First-principles data

LDA predicts that the (1 0 0) Mo4 V1 surface (C2/m, #12) (18.9 Å film) has a mean density of states in a window of roughly ±0.2 eV centred on EF of 0.707 states/eV per atom. r²SCAN predicts that the (1 0 0) O1 Pd1 Sc3 surface (I4/mcm, #140) (9.0 Å film) has a mean density of states in a window of roughly ±0.2 eV centred on EF of 0.837 states/eV per atom. AM05 gives the (010) surface of Zr5CN4 (Immm) (4.6 Å film) (remark: doubtful) a mean density of states in a window of roughly ±0.2 eV centred on EF of 0.409 states/eV per atom. GGA-PBEsol gives the (001) surface of Ta5Sb4 (I4/m) (7.0 Å film) a mean density of states in a window of roughly ±0.2 eV centred on EF of 0.837 states/eV per atom. r²SCAN gives Hf3 Si1 (I4/mmm, #139) a mean density of states in a window of roughly ±0.2 eV centred on EF of 0.593 states/eV per atom and a mean Fermi speed of 4.044 10⁵ m/s. r²SCAN gives the (1 1 0) Cu1 In1 Rh1 Zr1 surface (F-43m, #216) (9.1 Å film) a mean density of states in a window of roughly ±0.2 eV centred on EF of 0.650 states/eV per atom. r²SCAN+SOC gives SrLaCu2As2 (P-3m1) a mean density of states in a window of roughly ±0.2 eV centred on EF of 0.328 states/eV per atom. r²SCAN+SOC gives Au1 Pd2 Zr1 (I4/mmm, #139) a mean density of states in a window of roughly ±0.2 eV centred on EF of 0.324 states/eV per atom and a mean Fermi speed of 5.898 10⁵ m/s. HSE gives the (0 0 1) C4 O1 Ti5 surface (Immm, #71) (15.2 Å film) a mean density of states in a window of roughly ±0.2 eV centred on EF of 0.199 states/eV per atom. HSE predicts that the (0 0 1) Ag1 Ba1 Mg1 surface (Pnma, #62) (13.5 Å film) has a mean density of states in a window of roughly ±0.2 eV centred on EF of 0.610 states/eV per atom. HSE gives the (0 1 0) Ag1 Bi1 Ni3 Sn2 surface (Cm, #8) (10.4 Å film) a mean density of states in a window of roughly ±0.2 eV centred on EF of 0.427 states/eV per atom. HSE gives the (10-10) Cu1 Ge1 Sc1 surface (P-62m, #189) (22.3 Å film) a mean density of states in a window of roughly ±0.2 eV centred on EF of 0.113 states/eV per atom. r²SCAN+SOC predicts that the (10-10) Ca3 Ga3 Ge1 Pd2 surface (P-62m, #189) (18.8 Å film) has a mean density of states in a window of roughly ±0.2 eV centred on EF of 0.340 states/eV per atom. HISS+SOC gives the (1 0 0) Ge2 Ir1 Pd1 surface (Pmn2_1, #31) (3.6 Å film) a mean density of states in a window of roughly ±0.2 eV centred on EF of 0.402 states/eV per atom. r²SCAN+SOC predicts that the (11-20) Hf1 N4 Ti1 Zr2 surface (P3m1, #156) (6.2 Å film) has a mean density of states in a window of roughly ±0.2 eV centred on EF of 0.519 states/eV per atom. GGA-PBEsol gives the (1 0 0) Ga3 Pt1 Sr1 surface (Cmcm, #63) (9.4 Å film) (remark: doubtful) a mean density of states in a window of roughly ±0.2 eV centred on EF of 0.403 states/eV per atom. HSE gives the (100) surface of Sc2Se (Pnma) (14.4 Å film) a mean density of states in a window of roughly ±0.2 eV centred on EF of 0.700 states/eV per atom. MVS gives a (111) film of Mg3Ga (about 12 Å thick, with Al for the outermost Ga) (remark: doubtful) a mean density of states in a window of roughly ±0.2 eV centred on EF of 0.314 states/eV per atom. r²SCAN gives a (100) thin film of Bi2 Nb4 Si1 (about 10 Å thick (on the ordered crystal's own axes), with Ti for the outermost Nb) a mean density of states in a window of roughly ±0.2 eV centred on EF of 0.710 states/eV per atom. LDA predicts that U2CrN3 (Immm) has a mean density of states in a window of roughly ±0.2 eV centred on EF of 1.463 states/eV per atom and a maximum local spin moment of 0.000 μ_B. r²SCAN gives Ca2 Ga3 Ni2 (C2/m, #12) a mean density of states in a window of roughly ±0.2 eV centred on EF of 0.385 states/eV per atom. GGA-PBEsol gives the (11-20) As1 C2 Cr4 Ge1 surface (P-6m2, #187) (4.4 Å film) a mean density of states in a window of roughly ±0.2 eV centred on EF of 0.779 states/eV per atom, a spin polarisation of the electronic states near the Fermi level of 21.92 % and a maximum local spin moment of 0.965 μ_B. HSE predicts that the (0 0 1) Ge2 Hf2 Nb1 Ta1 surface (Immm, #71) (7.3 Å film) has a mean density of states in a window of roughly ±0.2 eV centred on EF of 0.450 states/eV per atom. r²SCAN predicts that the (0 1 0) As1 Sb3 Sc6 Se2 surface (C2/m, #12) (5.9 Å film) has a mean density of states in a window of roughly ±0.2 eV centred on EF of 0.566 states/eV per atom.